Simulation summary

CdPb3TeSe3 (space group Cm, No. 8) was studied in GGA-PBE, where its average distance from the Cd site to its 3 nearest neighbors equals 2.811 Å.